Calculated properties

We ran DFT (r2SCAN) on Pt6Ni2LaCaB2 (Cmmm) and found that its cell volume per atom is 15.7 Å³/atom.

When Cr3CoNa3O8 (R-3m) is calculated with r2SCAN+U, the cell volume per atom is 10.6 Å³/atom.

We ran r2SCAN+rVV10 on K2TeI4Cl2 (C2/m) and found that its cell volume per atom is 36.9 Å³/atom.

When LiGaPaCl6 (P-31c) is calculated with r2SCAN+rVV10, the cell volume per atom is 27.6 Å³/atom.

When NbCs2Cl4F2 (I4/mmm) is calculated with r2SCAN+rVV10, the cell volume per atom is 28.4 Å³/atom.

When Li2Cr2O7·2H2O (C2/c) is calculated with DFT (r2SCAN), the cell volume per atom is 10.6 Å³/atom.

We ran r2SCAN+rVV10 on Cs2Ta3Cl9 (C2/m) and found that its cell volume per atom is 27.6 Å³/atom.

We ran DFT (r2SCAN) on Zn2AuCu2 (C2/m) and found that its cell volume per atom is 13.6 Å³/atom.

We ran DFT (r2SCAN) on AlPd6Y12 (Im-3) and found that its cell volume per atom is 25.9 Å³/atom.

We ran DFT (r2SCAN) on Ru10Nb3Zr3B4 (Amm2) and found that its cell volume per atom is 13.7 Å³/atom.

We ran DFT (r2SCAN) on RhRu6Ta5 (Immm) and found that its cell volume per atom is 15.4 Å³/atom.

When K3NaH4 (Cmmm) is calculated with DFT (r2SCAN), the cell volume per atom is 20.4 Å³/atom.

We ran DFT (r2SCAN) on Pd4Li3As (I4/mmm) and found that its cell volume per atom is 13.4 Å³/atom.

We ran DFT (r2SCAN) on LaBaIO6 (P312) and found that its cell volume per atom is 17.9 Å³/atom.

We ran DFT (r2SCAN) on AuPdW (P4/nmm) and found that its cell volume per atom is 16.0 Å³/atom.

We ran DFT (r2SCAN) on Sn4Ir3RhSr2 (P-4m2) and found that its cell volume per atom is 22.2 Å³/atom.

We ran r2SCAN+rVV10 on ScMgRbBr6 (P-31c) and found that its cell volume per atom is 34.0 Å³/atom.

We ran DFT (r2SCAN) on Co3La2Si5 (Ibam) and found that its cell volume per atom is 16.1 Å³/atom.

We ran DFT (r2SCAN) on La3O4Te (P4/mmm) and found that its cell volume per atom is 21.2 Å³/atom.

When TaFe4Au (F-43m) is calculated with DFT (r2SCAN), the cell volume per atom is 13.4 Å³/atom.

We ran DFT (r2SCAN) on Cu4HfSe4 (I-42m) and found that its cell volume per atom is 20.7 Å³/atom.

When InCuHf2 (I4/mmm) is calculated with DFT (r2SCAN), the cell volume per atom is 18.9 Å³/atom.

When ScZr2 (C2/m) is calculated with DFT (r2SCAN), the cell volume per atom is 23.7 Å³/atom.

We ran r2SCAN+rVV10 on Zn4CuBa4 (P42/nmc) and found that its cell volume per atom is 31.6 Å³/atom.